Q: What does LAK on r²SCAN geometries give for an O atom (bonded to 2 Ga and 1 Zn; 1.89 Å from the defect) at interstitial H (charge +1; as a hydroxyl; nearest metals Zn at 2.4 Å, Zn at 2.5 Å, Zn at 2.5 Å, In at 2.7 Å and Ga at 2.9 Å) in glassy InGaZnO4 (remark: such values missed their lab check; a learned potential made the glass)?
A: The ¹⁷O quadrupolar coupling constant C_Q is 3.34 MHz.